{"formula": "Mg2Zn3O5", "sg": "Imm2", "case": "-3% biaxial strain in the (001) plane", "xc": "r2SCAN", "volume per atom [Å3/atom]": 11.6}
{"formula": "molybdenum monophosphide", "sg": "P-6m2, No. 187", "case": "+2% biaxial strain parallel to (11-20), zero out-of-plane strain", "xc": "PBEsol", "electronic DOS in a window of about ±0.2 eV centered on the Fermi energy [states/eV per atom]": 0.409, "Fermi-surface average of v_F [10⁵ m/s]": 5.994, "strain energy [meV per atom]": 20.00, "mean biaxial stress (tension positive) [GPa]": 11.04}
{"formula": "Pd3CuSr2P4", "sg": "P-4m2, No. 115", "case": "(001) plane strained biaxially by -3%", "xc": "PBEsol", "mean biaxial stress (tension positive) [GPa]": -3.889}
{"formula": "Pt2Mo", "sg": "Immm, No. 71", "xc": "rev-vdW-DF2", "electronic DOS in a window of about ±0.2 eV centered on the Fermi energy [states/eV per atom]": 0.616, "Fermi-surface average of v_F [10⁵ m/s]": 5.330}
{"formula": "CeGa", "sg": "Cmcm", "case": "-2% biaxial strain in the (001) plane", "xc": "PET-OMat-S (machine-learned potential)", "strain energy [meV per atom]": 6.300, "mean biaxial stress (tension positive) [GPa]": -1.981}
{"formula": "FeMn2Ba3O9", "sg": "P3m1, No. 156", "xc": "HSE06", "maximum site-projected spin moment [μ_B]": 3.890}
{"formula": "gold", "case": "(111) plane strained biaxially by +1.5%", "xc": "HSE06", "remark": "doubtful", "strain energy [meV per atom]": 3.508}
{"formula": "YWAs3", "sg": "P21/m", "case": "-1.5% biaxial strain in the (001) plane, other dimensions held", "xc": "PBEsol", "strain energy [meV per atom]": 3.833, "mean biaxial stress (tension positive) [GPa]": -1.345}
{"formula": "Mn6Te5S", "sg": "R32, No. 155", "xc": "PBEsol", "remark": "not the ground state", "mass density [g/cm3]": 7.071, "mean nearest-neighbour distance [Å]": 2.573, "a [Å]": 6.926, "unit cell dimension c [Å]": 16.95, "mean Mn-site bond distance (CN = 8) [Å]": 2.745}
{"formula": "magnesium orthostannate", "sg": "C2/m, No. 12", "xc": "TPSS", "volume per atom [Å3/atom]": 11.6}
{"formula": "Ge3Si4C3", "sg": "R3m, No. 160", "xc": "r2SCAN", "E_f [eV per atom]": 0.45}
{"formula": "La2TiAlSe6", "sg": "Fm-3m", "xc": "PET-OMat-S (machine-learned potential)", "volume per atom [Å3/atom]": 24.4}
{"formula": "Nb2Mg2SrO8", "sg": "R3m, No. 160", "xc": "r2SCAN-L", "remark": "doubtful", "harmonic average of the effective mass of holes over crystal directions [m_e]": 2.284}
{"formula": "B2 IrAl", "sg": "Pm-3m", "case": "+1% uniaxial strain along [110]", "xc": "r2SCAN", "strain energy [meV per atom]": 1.479, "longitudinal stress in uniaxial tension (+) or compression (−) [GPa]": 3.449}
{"formula": "Ge3SeTe2", "sg": "I4/mmm, No. 139", "xc": "PBEsol", "bulk modulus B_0 [GPa]": 59}
{"formula": "dibismuth tritelluride", "sg": "P-3m1, No. 164", "case": "(0001) plane strained biaxially by -2%", "xc": "PBE0", "calculated band-gap energy [eV]": 1.81, "experiment": "unstrained Bi2Te3 (tetradymite-type, R-3m): band gap 0.13 eV (300 K)"}